Computed values

At the HSE06 level, Ir4Bi4Se3S (R3) shows a lowest optical phonon frequency at Γ (imaginary shown as negative) of 84.52 1/cm. At the PET-OMAD-S+D3(BJ) (machine-learned potential) level, SnGeSe4 (C2/m) (+0.75% (100) biaxial strain) (remark: doubtful: it relaxed to a cell whose proportions differ from the given one's by over 8%) shows a lowest optical phonon frequency at Γ (imaginary shown as negative) of 62.68 1/cm.